rhombohedral Bi3SbTe6 (R-3m), gold at an interstitial site, chemically ordered alloy
functional: r²SCAN+rVV10
distance from the Au atom to its nearest neighbour, Bi (charge -1): 2.69 Å